First-principles data

According to HSE06, Li2Pb2Se3 in C2/m, monoclinic has a Pb–neighbour distance averaged over the 5 closest atoms of 3.038 Å.
According to r²SCAN, Ba2Ag6SnPb in Amm2, orthorhombic has a Pb–neighbour distance averaged over the 5 closest atoms of 2.868 Å.